Simulation summary

HSE06 gives N at the O position (N_O) in rutile tin dioxide (P4_2/mnm, No. 136) (charge +2, spin 1/2, about C1 symmetry, nucleus: Sn with 6 O at 2.04 to 2.09 Å, 4.31 Å from the atom with the most spin) (remark: this charge is never the stable one; the isotropic part lacks core polarization) a principal ¹¹⁹Sn hyperfine value (smallest in size) of 20.1 MHz, a principal ¹¹⁹Sn hyperfine value (middle in size) of 20.5 MHz and a principal ¹¹⁹Sn hyperfine value (largest in size) of 21.8 MHz.